Computed values

Formula & System & Method & Remark & Result \\
\hline
Sc at the bcc Mo Σ9 (221)[1-10] symmetric tilt GB & A = 0.89 nm² per solute & r2SCAN & not checked against measurements & solute energy at the fracture surface, left in place after cleavage, relative to substitutional solution in bulk Mo (negative = segregates) -1.29 eV \\
Ar at the coincidence interface of Mo(110) with TiN(001) & one solute atom per 0.84 nm², matched at 12:10 surface cells, rotated by 26.2°, TiN strained by -1.9% and -4.1% & r2SCAN & not checked against measurements; an idealized interface, with no sites tried inside the TiN; the fracture surfaces are metastable & surface segregation energy, substitutional solute in bulk Mo to the TiN fracture surface, negative if bound -8.58 eV \\